First-principles data

At the DFT-PBE level, Ag2Mg2Ba (space group I4/mmm, No. 139) shows a volume of 28 Å³/atom.

According to r2SCAN+rVV10, Bi2Pb2Te5 (space group P3m1, No. 156) has a theoretical least direct gap of 0.07 eV.

At the DFT-r2SCAN level, CeRhGe (space group Pnma) shows a magnetic moment of 0.0 μB/atom.

According to r2SCAN+rVV10, Ta2BAs (space group P6_3/mmc, No. 194) has a formation energy of -0.8 eV/atom.

According to DFT-r2SCAN, PtFe2CaO6 (space group C2/c, No. 15) has a formation energy of -1.7 eV/atom.

Experiment gives NiMnSb (F-43m) a saturation moment per atom of 1.4 μB (ground state). At the DFT-r2SCAN level, half-Heusler NiMnSb shows a magnetic moment of 1.4 μB/atom.

According to r2SCAN+rVV10, VSeI (space group P2_1/m, No. 11) has a formation energy of -0.8 eV/atom.

According to DFT-r2SCAN, K2IrO4 (space group I4/mmm) has a density of 5.50 g/cm³, an energy above competing phases of 62 meV/atom, a cohesive energy of 4.11 eV/atom and a states at Fermi level of 0.37 per eV per atom.

According to r2SCAN+rVV10 fit to orders, PdCo2S3 (space group P4_2/mmc, No. 131) has a Curie-Weiss temperature by the fit to orders of -830 K.

At the DFT-PBE level, Sr4HgSn2 (space group R-3m) shows a magnetic moment of 0.0 μB/atom.

At the r2SCAN+D4 level, TaI2Cl3 (space group Pmmn, No. 59) shows a lattice energy of 56.9 kJ/mol.

According to DFT-r2SCAN, ordered LiBa0.5Sr0.5H3 (space group P4/mmm, No. 123) has a theoretical least direct gap of 2.60 eV.

According to DFT-r2SCAN, RhGd4LiSi4 (space group P2_1/m, No. 11) has a largest atomic moment of 7.26 μB, a magnetisation of 0.00 T, a size of the spin polarisation at Fermi level of 0.0 % and a lead of parallel spins over the best other order of -1 meV per magnetic atom.

According to DFT-PBE, perovskite MnHgO3 has a magnetic moment of 0.0 μB/atom.

At the DFT-HSE06 level, In2MgS4 (space group R-3m, No. 166) shows a theoretical band gap of 2.1 eV.

At the r2SCAN+D4 level, NH4SbCl6 (space group C2/c, No. 15) shows a density of 2.63 g/cm³ and an energy above competing phases of -50 meV/atom.

According to DFT-r2SCAN, Na2SiSe3 (space group C2/m) has a density of 2.99 g/cm³, an energy above competing phases of 179 meV/atom and a cohesive energy of 3.24 eV/atom.

At the r2SCAN+rVV10 level, TaFeO4 (space group P-42_1m, No. 113) shows a formation energy of -2.5 eV/atom.

At the DFT-r2SCAN level, Au4K5O8F (space group Pmmm, No. 47) shows a formation energy of -1.1 eV/atom.

According to DFT-HSE06, CdCaBaP2 (space group Cmc2_1, No. 36) has a magnetic moment of 0.0 μB/atom.

At the DFT-r2SCAN level, PtW (space group P4/mmm, No. 123) shows a formation energy of -0.2 eV/atom.

At the DFT-PBE level, AlKSeS (space group I2_12_12_1, No. 24) shows a theoretical least direct gap of 3.15 eV.

According to DFT-r2SCAN, Mn2Ti5N2 (space group I4/mmm, No. 139) has a formation energy of -1.0 eV/atom.

Measurements on RuP (Pnma) find a density of 8.194 g/cm³ (x-ray). At the DFT-r2SCAN level, RuP (space group P2_13, No. 198) (NSP calculation) shows a density of 8.43 g/cm³, a cohesive energy of 5.23 eV/atom and a states at Fermi level of 0.039 per eV per atom.